Computed values

r2SCAN run on KY₂CuS₄ [Cmcm], neutral vacant S site, sulfur-rich environment finished: ΔEf = 3.92 eV
HSE06 run on Sr₃Al₂N₄ [Pnna] finished: theoretical bandgap = 3.02 eV